Relaxed structures from a DFT study of an Al vacancy near the interface of pseudomorphic Al0.5Ga0.5N on GaN(0001)

They can include metastable forms and reference structures, such as a clean host or a free molecule. Learned potentials proposed many of the starting structures, and made any amorphous part.

A periodic cell (Al79Ga240N320, charge +4, net moment 1 μB), relaxed in HSE06:
639
Lattice="12.7344 11.0283 0 -12.7344 11.0283 0 0 0 25.6158" pbc="T T T"
N 6.326 7.346 0.575
N -0.007 1.838 0.724
N -4.783 4.596 0.677
N -1.597 4.598 0.725
N 1.58 4.592 0.694
N 4.765 4.59 0.709
N -6.376 7.353 0.676
N -3.189 7.356 0.724
N -0.014 7.358 0.69
N 3.173 7.359 0.69
N -11.151 10.108 0.721
N -7.969 10.11 0.675
N -4.781 10.113 0.722
N -1.604 10.115 0.681
N 1.578 10.121 0.734
N 4.762 10.118 0.687
N 7.95 10.111 0.727
N 11.129 10.107 0.675
N -9.561 12.865 0.676
N -6.374 12.87 0.719
N -3.197 12.873 0.677
N -0.009 12.875 0.724
N 3.173 12.87 0.68
N 6.363 12.87 0.723
N 9.54 12.865 0.678
N -4.791 15.628 0.676
N -1.604 15.63 0.718
N 1.579 15.626 0.676
N 4.77 15.627 0.721
N -3.205 18.384 0.717
N -0.018 18.379 0.674
N 3.176 18.382 0.72
Ga -3.2 3.677 1.343
Ga -4.79 6.433 1.341
Ga 4.761 6.447 1.331
Ga -6.379 9.185 1.34
Ga 6.347 9.193 1.332
Ga -7.974 11.934 1.348
Ga -1.604 11.949 1.345
Ga 11.127 11.945 1.345
Ga -3.187 14.701 1.349
Ga 3.171 14.712 1.342
Ga -4.802 17.464 1.328
Ga 1.579 17.461 1.339
Ga -0.014 20.214 1.342
Ga -0.017 3.673 1.366
Ga 3.138 3.656 1.372
Ga -1.604 6.436 1.363
Ga 1.562 6.43 1.352
Ga -9.553 9.19 1.353
Ga -3.187 9.193 1.357
Ga -0.023 9.196 1.355
Ga 3.171 9.212 1.364
Ga 9.553 9.2 1.366
Ga -11.154 11.94 1.36
Ga -4.771 11.943 1.361
Ga 1.586 11.967 1.366
Ga 4.762 11.966 1.354
Ga 7.956 11.963 1.365
Ga -6.348 14.694 1.381
Ga -0.001 14.714 1.356
Ga 6.366 14.717 1.355
Ga -1.593 17.464 1.359
Ga 4.773 17.467 1.352
N -3.192 3.674 3.296
N -0.005 3.677 3.308
N 3.176 3.676 3.303
N -4.783 6.433 3.294
N -1.596 6.435 3.308
N 1.586 6.435 3.295
N 4.769 6.434 3.27
N -9.556 9.193 3.301
N -6.375 9.191 3.293
N -3.188 9.194 3.304
N -0.009 9.192 3.302
N 3.178 9.19 3.3
N 6.355 9.181 3.277
N 9.543 9.191 3.303
N -11.147 11.949 3.304
N -7.967 11.949 3.295
N 4.767 11.947 3.299
N 7.952 11.947 3.306
N 11.133 11.946 3.296
N -4.781 11.952 3.304
N -1.602 11.951 3.296
N 1.587 11.952 3.309
N -6.375 14.708 3.306
N -3.197 14.709 3.295
N -0.008 14.71 3.303
N 3.174 14.705 3.294
N 6.363 14.706 3.303
N -4.797 17.466 3.274
N -1.604 17.465 3.301
N 1.58 17.463 3.292
N 4.77 17.464 3.301
N -0.011 20.219 3.294
Ga -0.009 1.836 3.943
Ga -4.781 4.598 3.941
Ga -1.603 4.595 3.943
Ga 4.766 4.599 3.943
Ga -6.373 7.353 3.939
Ga -3.193 7.353 3.94
Ga -0.009 7.356 3.947
Ga 3.175 7.353 3.941
Ga 6.356 7.353 3.942
Ga -11.15 10.107 3.938
Ga -7.964 10.107 3.941
Ga -4.783 10.108 3.939
Ga -1.601 10.114 3.946
Ga 1.581 10.113 3.944
Ga 4.769 10.112 3.941
Ga 7.948 10.109 3.939
Ga 11.138 10.111 3.945
Ga -9.557 12.861 3.95
Ga -6.375 12.861 3.946
Ga -3.19 12.869 3.945
Ga -0.009 12.87 3.942
Ga 3.177 12.873 3.947
Ga 6.36 12.871 3.944
Ga 9.545 12.868 3.945
Ga -4.78 15.63 3.944
Ga -1.599 15.626 3.942
Ga 1.586 15.627 3.941
Ga 4.768 15.626 3.937
Ga -3.196 18.381 3.938
Ga -0.007 18.382 3.941
Ga 3.176 18.38 3.935
Ga 1.58 4.598 3.951
N -0.005 1.838 5.894
N -4.779 4.595 5.893
N -1.596 4.595 5.894
N 1.588 4.597 5.897
N 4.771 4.6 5.891
N -6.371 7.353 5.891
N -3.188 7.353 5.893
N -0.002 7.352 5.896
N 3.182 7.351 5.89
N 6.359 7.351 5.89
N -11.149 10.11 5.891
N -7.963 10.111 5.892
N -4.78 10.111 5.891
N -1.596 10.111 5.896
N 1.59 10.108 5.895
N 4.772 10.107 5.892
N 7.95 10.106 5.891
N 11.135 10.108 5.895
N -9.555 12.868 5.897
N -6.373 12.87 5.895
N -3.189 12.87 5.895
N -0.005 12.867 5.893
N 3.18 12.866 5.896
N 6.362 12.865 5.895
N 9.545 12.865 5.896
N -4.782 15.628 5.892
N -1.599 15.625 5.893
N 1.587 15.624 5.892
N 4.771 15.623 5.89
N -3.195 18.379 5.889
N -0.008 18.381 5.892
N 3.178 18.381 5.889
Ga -3.189 3.677 6.531
Ga -0.006 3.676 6.533
Ga 3.18 3.677 6.535
Ga -4.78 6.434 6.529
Ga -1.597 6.433 6.531
Ga 1.588 6.435 6.535
Ga 4.77 6.434 6.54
Ga -9.556 9.189 6.527
Ga -6.371 9.19 6.528
Ga -3.189 9.19 6.53
Ga -0.004 9.192 6.532
Ga 3.18 9.19 6.535
Ga 6.362 9.19 6.536
Ga 9.543 9.19 6.532
Ga -11.149 11.946 6.531
Ga -7.963 11.946 6.532
Ga -4.78 11.947 6.531
Ga -1.596 11.949 6.532
Ga 1.587 11.949 6.532
Ga 4.771 11.947 6.532
Ga 7.953 11.946 6.532
Ga 11.138 11.948 6.531
Ga -6.372 14.706 6.535
Ga -3.189 14.706 6.532
Ga -0.004 14.705 6.53
Ga 3.18 14.706 6.529
Ga 6.362 14.706 6.529
Ga -4.782 17.463 6.536
Ga -1.599 17.463 6.53
Ga 1.588 17.462 6.527
Ga 4.771 17.462 6.527
Ga -0.005 20.219 6.529
N -3.185 3.676 8.485
N -0.001 3.676 8.488
N 3.184 3.678 8.489
N -4.776 6.433 8.483
N -1.592 6.433 8.488
N 1.593 6.435 8.49
N 4.775 6.434 8.496
N -9.553 9.19 8.484
N -6.369 9.19 8.482
N -3.185 9.19 8.487
N -0.001 9.19 8.486
N 3.184 9.188 8.494
N 6.364 9.187 8.492
N 9.545 9.189 8.492
N -11.145 11.948 8.487
N -7.961 11.948 8.485
N -4.778 11.947 8.487
N -1.594 11.947 8.485
N 1.59 11.946 8.488
N 4.774 11.943 8.488
N 7.956 11.944 8.49
N 11.141 11.947 8.485
N -6.37 14.707 8.493
N -3.189 14.706 8.487
N -0.003 14.704 8.486
N 3.182 14.704 8.484
N 6.365 14.703 8.486
N -4.781 17.463 8.492
N -1.598 17.463 8.488
N 1.589 17.461 8.482
N 4.773 17.461 8.483
N -0.003 20.219 8.483
Ga -0.003 1.837 9.12
Ga -4.776 4.596 9.116
Ga -1.595 4.595 9.121
Ga 1.59 4.596 9.119
Ga 4.772 4.596 9.13
Ga -6.368 7.352 9.114
Ga -3.186 7.351 9.119
Ga -0.001 7.353 9.119
Ga 3.182 7.351 9.131
Ga 6.365 7.353 9.13
Ga -11.145 10.108 9.117
Ga -7.959 10.108 9.114
Ga -4.778 10.107 9.118
Ga -1.593 10.109 9.117
Ga 1.588 10.109 9.121
Ga 4.776 10.109 9.126
Ga 7.954 10.108 9.126
Ga 11.143 10.11 9.115
Ga -9.552 12.866 9.117
Ga -6.37 12.864 9.119
Ga -3.184 12.865 9.116
Ga -0.003 12.865 9.119
Ga 3.182 12.867 9.117
Ga 6.364 12.867 9.119
Ga 9.55 12.868 9.117
Ga -4.776 15.625 9.124
Ga -1.594 15.622 9.117
Ga 1.591 15.624 9.114
Ga 4.773 15.623 9.117
Ga -3.188 18.379 9.125
Ga 0 18.381 9.114
Ga 3.181 18.379 9.116
N -0.002 1.837 11.081
N -4.772 4.596 11.073
N -1.592 4.594 11.082
N 1.594 4.596 11.078
N 4.773 4.598 11.097
N -3.184 7.349 11.08
N 3.187 7.348 11.098
N -6.364 7.352 11.071
N 0.004 7.353 11.078
N 6.369 7.353 11.097
N -11.144 10.107 11.077
N -7.956 10.108 11.071
N -4.776 10.105 11.078
N -1.587 10.108 11.076
N 1.59 10.106 11.084
N 4.782 10.107 11.091
N 7.952 10.105 11.094
N 11.146 10.111 11.074
N -9.548 12.867 11.075
N -6.369 12.863 11.08
N -3.18 12.865 11.074
N -0.001 12.863 11.08
N 3.186 12.866 11.076
N 6.365 12.865 11.081
N 9.554 12.868 11.075
N -4.773 15.628 11.089
N -1.592 15.62 11.079
N 1.595 15.623 11.072
N 4.774 15.621 11.078
N -3.189 18.376 11.093
N 0.003 18.381 11.072
N 3.182 18.378 11.076
Ga -3.185 3.677 11.712
Ga 0.001 3.676 11.704
Ga 3.177 3.671 11.713
Ga -4.776 6.432 11.711
Ga -1.589 6.434 11.704
Ga 1.587 6.429 11.715
Ga 4.781 6.435 11.726
Ga -9.548 9.189 11.698
Ga -6.368 9.186 11.71
Ga -3.181 9.188 11.701
Ga -0.002 9.187 11.716
Ga 3.183 9.193 11.706
Ga 6.365 9.186 11.732
Ga 9.557 9.194 11.698
Ga -11.141 11.946 11.699
Ga -7.961 11.941 11.709
Ga -4.771 11.943 11.699
Ga -1.592 11.942 11.711
Ga 1.594 11.947 11.703
Ga 11.142 11.947 11.711
Ga 4.774 11.95 11.712
Ga 7.962 11.954 11.699
Ga -6.365 14.698 11.701
Ga -3.18 14.698 11.708
Ga 0.006 14.703 11.699
Ga 3.183 14.704 11.71
Ga 6.37 14.709 11.7
Ga -4.779 17.461 11.729
Ga -1.584 17.459 11.696
Ga 1.593 17.459 11.708
Ga 4.779 17.462 11.698
Ga 0.001 20.216 11.709
N -3.209 3.662 13.683
N 0.034 3.695 13.664
N 3.151 3.654 13.688
N -4.8 6.416 13.682
N 1.564 6.414 13.69
N -1.555 6.451 13.664
N 4.817 6.453 13.713
N -9.517 9.205 13.656
N -6.393 9.17 13.68
N -3.147 9.204 13.659
N -0.024 9.169 13.691
N 3.214 9.208 13.669
N 6.34 9.165 13.733
N 9.59 9.211 13.661
N -7.987 11.925 13.681
N -1.615 11.925 13.683
N 4.748 11.933 13.687
N 11.117 11.932 13.683
N -11.111 11.962 13.658
N -4.739 11.959 13.657
N 1.626 11.962 13.664
N 7.994 11.971 13.66
N -6.333 14.713 13.663
N -3.205 14.68 13.681
N 0.036 14.719 13.658
N 3.157 14.687 13.681
N 6.402 14.724 13.659
N -4.808 17.447 13.728
N 1.567 17.443 13.679
N -1.552 17.475 13.657
N 4.811 17.478 13.656
N -0.026 20.2 13.68
Al -4.767 15.602 14.242
Ga 0.007 1.84 14.269
Al -4.772 4.597 14.256
Ga -1.586 4.598 14.273
Al 1.59 4.594 14.262
Ga 4.778 4.573 14.259
Al -6.363 7.349 14.255
Al 0.001 7.349 14.265
Ga -3.177 7.351 14.271
Ga 3.172 7.359 14.266
Al 6.372 7.351 14.306
Ga -11.134 10.107 14.265
Al -7.956 10.102 14.254
Ga -4.769 10.102 14.267
Al -1.59 10.104 14.257
Ga 1.592 10.112 14.276
Al 4.763 10.12 14.254
Ga 7.98 10.125 14.255
Al 11.155 10.114 14.253
Ga -6.361 12.85 14.263
Al -9.551 12.855 14.252
Al -3.178 12.855 14.252
Ga 0.005 12.866 14.268
Al 3.183 12.871 14.255
Ga 6.373 12.875 14.267
Al 9.558 12.873 14.255
Ga -1.58 15.619 14.263
Al 1.596 15.623 14.253
Ga 4.781 15.627 14.267
Ga -3.156 18.388 14.252
Al 0.011 18.38 14.251
Ga 3.192 18.38 14.265
N -4.792 15.574 16.147
N 0.036 1.857 16.235
N -4.801 4.578 16.157
N -1.554 4.614 16.238
N 1.564 4.583 16.172
N 4.803 4.58 16.231
N -6.392 7.33 16.155
N -0.021 7.33 16.174
N -3.145 7.364 16.236
N 3.201 7.372 16.241
N -11.108 10.121 16.23
N -7.986 10.084 16.155
N -4.739 10.116 16.231
N -1.616 10.083 16.16
N 1.627 10.123 16.249
N 4.726 10.107 16.165
N 8.011 10.146 16.229
N 11.121 10.095 16.156
N -9.58 12.833 16.155
N -3.207 12.833 16.155
N -6.332 12.866 16.228
N 0.034 12.88 16.233
N 3.15 12.855 16.159
N 6.4 12.887 16.235
N 9.53 12.857 16.157
N -1.556 15.636 16.232
N 1.564 15.606 16.154
N 4.809 15.641 16.231
N -3.122 18.404 16.225
N -0.018 18.363 16.153
N 3.221 18.395 16.229
N 6.344 7.332 16.335
Al 4.707 6.379 16.737
Ga 6.365 9.295 16.731
Ga -4.679 17.396 16.722
Ga 3.16 3.641 16.783
Ga -3.186 3.682 16.792
Al 0.006 3.678 16.794
Ga -4.778 6.43 16.793
Al -1.582 6.435 16.798
Ga 1.579 6.427 16.815
Al -9.54 9.188 16.786
Ga -6.37 9.178 16.791
Al -3.173 9.186 16.79
Ga -0.008 9.183 16.799
Al 3.182 9.192 16.803
Al 9.578 9.203 16.779
Al -11.137 11.94 16.786
Ga -7.964 11.927 16.788
Al -4.762 11.933 16.783
Ga -1.59 11.931 16.79
Ga 11.143 11.949 16.789
Al 1.6 11.953 16.789
Ga 4.762 11.974 16.791
Al 7.979 11.979 16.784
Al -6.352 14.678 16.77
Ga -3.165 14.67 16.785
Al 0.017 14.704 16.784
Ga 3.179 14.71 16.79
Al 6.378 14.718 16.787
Al -1.552 17.458 16.78
Ga 1.598 17.456 16.788
Al 4.788 17.465 16.787
Ga 0.003 20.213 16.787
Al 6.386 7.348 18.625
N 0.046 3.701 18.698
N 4.801 6.415 18.677
N -1.534 6.455 18.7
N -9.513 9.207 18.686
N -3.138 9.205 18.689
N 3.234 9.19 18.728
N 9.588 9.21 18.687
N -11.109 11.959 18.686
N -4.731 11.954 18.684
N 1.633 11.964 18.692
N 8 11.975 18.689
N -6.314 14.707 18.671
N 0.041 14.722 18.686
N 6.408 14.73 18.688
N -4.775 17.427 18.741
N -1.548 17.478 18.685
N 4.817 17.481 18.686
N 3.149 3.643 18.752
N -3.206 3.665 18.758
N -4.796 6.417 18.758
N 1.609 6.427 18.816
N -6.393 9.168 18.756
N -0.019 9.168 18.769
N 6.342 9.19 18.752
N -7.985 11.922 18.757
N -1.613 11.921 18.756
N 4.748 11.936 18.761
N 11.116 11.931 18.757
N -3.204 14.676 18.755
N 3.156 14.691 18.755
N 1.567 17.444 18.753
N -0.031 20.199 18.754
Ga 0.015 1.841 19.318
Al -4.773 4.599 19.321
Ga -1.577 4.603 19.324
Al 1.595 4.585 19.327
Ga 4.793 4.558 19.258
Al -6.365 7.346 19.321
Ga 3.25 7.348 19.345
Ga -3.166 7.354 19.322
Al 0.011 7.352 19.336
Ga -11.129 10.105 19.316
Al -7.959 10.093 19.318
Ga -4.761 10.097 19.317
Al -1.593 10.1 19.322
Ga 1.593 10.121 19.318
Al 4.77 10.126 19.305
Ga 7.988 10.132 19.29
Al 11.153 10.114 19.316
Al -9.556 12.84 19.312
Ga -6.348 12.84 19.307
Al -3.179 12.844 19.309
Ga 0.009 12.871 19.316
Al 3.176 12.878 19.314
Ga 6.381 12.889 19.313
Al 9.56 12.877 19.314
Al -4.769 15.596 19.285
Ga -1.57 15.621 19.308
Al 1.593 15.625 19.317
Ga 4.787 15.635 19.32
Ga -3.148 18.391 19.285
Al 0.013 18.38 19.311
Ga 3.201 18.383 19.319
N 4.807 4.274 21.189
N -4.803 4.58 21.217
N 1.565 4.574 21.235
N -6.396 7.328 21.216
N 0.002 7.334 21.238
N -7.992 10.077 21.216
N -1.619 10.081 21.221
N 4.727 10.133 21.214
N 11.102 10.089 21.215
N -9.596 12.807 21.215
N -3.212 12.823 21.21
N 3.132 12.868 21.213
N 9.535 12.864 21.211
N -4.805 15.578 21.198
N 1.552 15.612 21.214
N -0.022 18.366 21.208
N 0.034 1.853 21.287
N -1.55 4.619 21.291
N -3.139 7.366 21.287
N -11.116 10.114 21.282
N -4.737 10.107 21.284
N 1.616 10.138 21.288
N 8.002 10.149 21.27
N -6.317 12.841 21.281
N 0.023 12.891 21.283
N 6.404 12.896 21.286
N -1.564 15.644 21.282
N 4.806 15.644 21.285
N -3.138 18.405 21.267
N 3.219 18.396 21.284
N 3.339 7.368 21.461
Ga -7.968 11.913 21.849
Ga 3.113 3.601 21.858
Ga -3.187 3.691 21.859
Al -0.011 3.666 21.865
Ga -4.781 6.432 21.857
Al -1.588 6.436 21.863
Ga 1.534 6.379 21.925
Al -9.545 9.185 21.855
Ga -6.374 9.173 21.855
Al -3.174 9.182 21.859
Ga -0.018 9.19 21.873
Al 9.571 9.209 21.865
Al 3.168 9.325 21.911
Al -11.154 11.922 21.854
Al -4.753 11.909 21.851
Ga -1.59 11.926 21.858
Ga 11.138 11.946 21.856
Al 1.581 11.979 21.86
Ga 4.744 12.048 21.864
Al 7.995 12.023 21.856
Al -6.304 14.624 21.862
Ga -3.136 14.633 21.854
Al 0.014 14.711 21.856
Ga 3.169 14.729 21.858
Al 6.377 14.734 21.859
Ga -4.453 17.254 21.94
Al -1.523 17.46 21.852
Ga 1.598 17.461 21.855
Al 4.785 17.468 21.857
Ga -0.006 20.213 21.854
Ga 6.35 9.591 21.957
N 4.564 7.078 22.058
N 4.639 6.907 23.306
N 9.575 9.218 23.75
N -11.131 11.949 23.749
N -4.732 11.957 23.748
N 7.992 11.983 23.746
N -6.331 14.716 23.747
N 0.022 14.739 23.75
N -1.575 17.487 23.742
N 3.115 3.631 23.813
N -3.22 3.663 23.815
N 0.029 3.693 23.758
N -4.815 6.417 23.814
N 1.506 6.404 23.849
N -1.571 6.454 23.756
N -9.523 9.209 23.751
N -6.404 9.171 23.814
N -3.15 9.209 23.754
N -0.043 9.179 23.826
N 6.332 9.23 23.8
N 3.181 9.289 23.776
N -8.001 11.925 23.813
N -1.631 11.935 23.815
N 11.099 11.929 23.813
N 1.612 11.997 23.752
N 4.735 11.953 23.813
N -3.235 14.692 23.805
N 3.142 14.699 23.814
N 6.399 14.734 23.752
N -4.84 17.443 23.771
N 1.548 17.447 23.812
N 4.806 17.486 23.752
N -0.047 20.195 23.811
Al 6.401 7.427 24.316
Ga -0.008 1.835 24.396
Al -4.783 4.602 24.399
Ga -1.598 4.602 24.396
Al 1.551 4.582 24.434
Al -6.377 7.349 24.397
Ga -3.194 7.355 24.394
Al -0.06 7.364 24.422
Ga 3.013 7.459 24.402
Ga -11.146 10.093 24.391
Al -7.969 10.089 24.397
Ga -4.77 10.091 24.393
Al -1.613 10.114 24.405
Al 11.147 10.117 24.4
Ga 1.54 10.173 24.417
Al 4.732 10.165 24.439
Ga 8.007 10.163 24.424
Al -9.592 12.795 24.406
Ga -6.345 12.787 24.401
Al -3.188 12.858 24.404
Ga -0.011 12.891 24.396
Al 3.163 12.893 24.406
Ga 6.372 12.897 24.399
Al 9.551 12.881 24.402
Al -4.784 15.598 24.426
Ga -1.588 15.63 24.395
Al 1.581 15.632 24.398
Ga 4.776 15.638 24.391
Ga -3.146 18.418 24.414
Al -0.003 18.381 24.399
Ga 3.186 18.382 24.389
Ga 4.761 4.227 24.489
